With r²SCAN, we obtain for the Yb3Si5/CdS(0001) metal-semiconductor junction an interface energy E_int of -1.09 J m⁻².
Calculations on an Al0.3125Ga0.6875As/ZnSe0.9375Te0.0625 heterostructure, coherently strained to (110)-oriented Ge with HSE06+SOC (remark: this method failed a lab check: barrier for electrons) yield a conduction band lineup (ZnSe0.9375Te0.0625 measured from Al0.3125Ga0.6875As) of -0.211 eV.
With r2SCAN with hybrid band edges, we obtain for the interface between amorphous Ca0.9La0.1O1.05 and GaN (remark: a learned potential made the glass; this method failed a lab check: barrier for electrons) a conduction-edge offset (barrier for electrons) of 1.195 eV.
With r2SCAN+rVV10, we obtain for Sn(100) on Ti-ended CaTiO3(010) (orthorhombic perovskite structure) an interface distance d_int of 2.43 Å.
Calculations on ScRh3 on Ga2AsSb(110) with r²SCAN yield an interface energy E_int of -0.07 J m⁻².
Calculations on the interface between amorphous Be0.7Hf0.3O1.3 and 4H-SiC with dielectric-dependent PBE0 (remark: a learned potential made the glass) yield a calculated Eg,ins of 7.111 eV.
Calculations on MgMoN2(10-12) contacted by Rh(100) with r2SCAN+rVV10 with HSE06 band edges (remark: this method failed a lab check: a barrier's change between two metals on one substrate) yield an n-SBH of 1.20 eV and a p-SBH of 0.08 eV.
Calculations on CoTi on amorphous HfSiO4 with r2SCAN with HSE06 band edges (remark: a learned potential made the glass; doubtful) yield a p-SBH of 4.708 eV.
With r2SCAN+rVV10, we obtain for a film of MoP(0001) on trigonal Si3N4(10-10) a shortest film–substrate distance of 1.94 Å and an interface dipole potential of -2.18 eV.
With r2SCAN+rVV10 with HSE06 band edges, we obtain for SrZn2As2(0001)/PrCuS2(001) (remark: 4f levels left out) a valence band lineup (SrZn2As2 measured from PrCuS2) of 0.78 eV and a conduction band lineup (SrZn2As2 measured from PrCuS2) of -0.19 eV.
Calculations on MnTiO3(10-14)/NdAlO3(11-20) with r2SCAN+rVV10 with HSE06 band edges (remark: 4f levels left out) yield a valence band lineup (MnTiO3 measured from NdAlO3) of 1.69 eV and a conduction band lineup (MnTiO3 measured from NdAlO3) of -0.63 eV.
Calculations on Rb2S3(010)/ferroelectric orthorhombic HfO2(110) with r2SCAN+rVV10 with HSE06 band edges yield a valence band lineup (Rb2S3 measured from HfO2) of 1.68 eV and a conduction band lineup (Rb2S3 measured from HfO2) of -1.97 eV.
Calculations on a film of LaFeO3(100) on orthorhombic BaTiO3(010) with r2SCAN+rVV10 yield an ideal work of separation (W_sep) of 2.80 J m⁻², a shortest film–substrate distance of 1.92 Å and an interface dipole potential of 0.28 eV.
Calculations on the ZrNi/AlN(000-1) metal-semiconductor junction with r²SCAN yield an interface energy E_int of 1.85 J m⁻².
Calculations on amorphous Si0.9Mg0.1O1.9 on GaN with r2SCAN with hybrid band edges (remark: a learned potential made the glass) yield a valence-edge offset (barrier for holes) of 1.845 eV.
With r2SCAN+rVV10, we obtain for a film of hexagonal La(0001) on MgSiAs2(110) (remark: this method failed a lab check: work of separation) an ideal work of separation (W_sep) of 2.27 J m⁻².
Calculations on the IrSn2/CdS(10-10) metal-semiconductor junction with r2SCAN with HSE06 band edges (remark: this method failed its lab check) yield an n-SBH of 0.13 eV and a p-SBH of 2.03 eV.
With HSE06+SOC, we obtain for a Zn0.3125Cd0.6875S0.0625Se0.5625Te0.375/Hg0.625Cd0.375Se0.875Te0.125 heterostructure, coherently strained to (001)-oriented GaSb a conduction band lineup (Hg0.625Cd0.375Se0.875Te0.125 measured from Zn0.3125Cd0.6875S0.0625Se0.5625Te0.375) of -0.994 eV, a valence band lineup (Zn0.3125Cd0.6875S0.0625Se0.5625Te0.375 measured from Hg0.625Cd0.375Se0.875Te0.125) of -0.162 eV, a calculated bandgap of Zn0.3125Cd0.6875S0.0625Se0.5625Te0.375 of 1.320 eV and a calculated bandgap of Hg0.625Cd0.375Se0.875Te0.125 of 0.164 eV.
With r2SCAN+rVV10, we obtain for a film of YN(100) on c-BN(110) an ideal work of separation (W_sep) of 1.26 J m⁻², a shortest film–substrate distance of 1.44 Å and an interface dipole potential of -2.49 eV.
With r2SCAN+rVV10 with HSE06 band edges, we obtain for cubic La2O3(110)/InGaP2(112) [zincblende (110)] a valence band lineup (La2O3 measured from InGaP2) of -2.45 eV and a conduction band lineup (La2O3 measured from InGaP2) of 0.67 eV.
With r²SCAN, we obtain for crystalline Ti3V in contact with amorphous HfO2 (remark: a learned potential made the glass; this method failed its lab check) an effective work function of 3.518 eV.
With r²SCAN, we obtain for crystalline Mo3WC4 in contact with amorphous HfO2, interfacial oxygen 7 nm⁻² (remark: a learned potential made the glass) a Φm of the separated electrode of 5.843 eV.
With r2SCAN+rVV10, we obtain for Fd-3m Si(100) on R-3m Ba2NF(10-14) an ideal work of separation (W_sep) of 2.82 J m⁻², a shortest film–substrate distance of 1.71 Å and an interface dipole potential of 3.34 eV.
With r2SCAN+rVV10, we obtain for a film of Y2C3(100) on PtAs2(100) (remark: this method failed a lab check: work of separation) an ideal work of separation (W_sep) of 2.36 J m⁻².